Calculated properties

When a Zr atom (in C16H42N4Zr; bonded to 4 N, and to O of the surface) of reacted Zr(NEt2)4 (turned into C16H42N4Zr (with H2 from the slab, on O)) on α-cristobalite SiO<sub>2</sub>(101) slab with single (Q3) silanols at a coverage of 4.9 nm⁻² (adsorbate coverage of 0.61 per nm²) is calculated with r2SCAN on r2SCAN+rVV10 geometries (remark: other products may be lower), the Bader charge on Zr in the ground state is 2.42 e, the Bader charge on core-ionised Zr, counting the hole's positive charge is 2.34 e and the increase in the adsorbate's Bader electron population with the core hole (an overestimate of the charge transfer) is 0.19. We ran r2SCAN on r2SCAN+rVV10 geometries on a Zr atom (bonded to 4 N, and to O and Ru of the surface) of intact adsorbed Zr(NMe2)4 on 0.25 ML O(hcp)/Ru(0001)-(2×2) (adsorbate coverage of 0.99 per nm²) and found that its Bader charge on Zr in the ground state is 2.33 e, its Bader charge on core-ionised Zr, counting the hole's positive charge is 2.13 e and its increase in the adsorbate's Bader electron population with the core hole (an overestimate of the charge transfer) is 0.89.